α-Ti, +2.4% (0001) biaxial strain, out-of-plane dimension fixed / DFT (r2SCAN) / D(E) averaged from about 0.2 eV below to about 0.2 eV above EF: 0.872 states/eV per atom / mean Fermi velocity ⟨vF⟩: 3.293 10⁵ m/s
trigonal PbMgS2 in P3m1 / HSE06@PBE / calculated electronic band gap: 1.79 eV